DFT results

PBE predicts that a Mo dopant on an Al site in Al3 Ir1 (P6$_{3}$/mmc, #194) (sublattice concentration 1/36) has an a-axis lattice constant of 5.494 angstrom, a unit cell dimension c of 4.505 angstrom, an average bond length at the dopant site (12 nearest neighbors) of 2.762 angstrom and a change in average atomic volume of 0.521 %.
PBEsol gives Ge1 Sn3 Te4 (Pm$\bar{3}$m, #221) (remark: doubtful: the cell and its end members may not have kept one structure) a mixing energy relative to SnTe and GeTe in the Fm$\bar{3}$m structure of 24.50 meV atom⁻¹.
GFN1-xTB (tight binding) predicts that InGaN2 (P3m1) has a modulus of rigidity (Hill average) of 37.61 GPa, a Young's modulus (Voigt–Reuss–Hill average) of 98.51 GPa, a C11 of 136.9 GPa, a C12 of 59.81 GPa, a C13 of 54.66 GPa and a C33 of 165.6 GPa.
HSE06@PBE gives a two-dimensional crystal of Cl1 Re3 S4 (P$\bar{1}$, #2) (layer count 2) a theoretical E$_{g}$ of 2.10 eV.